{"compound": "titanium ruthenium carbide (TiRuC)", "space_group": "Pmn21", "method": "PBEsol", "formation energy per atom [eV per atom]": -0.47}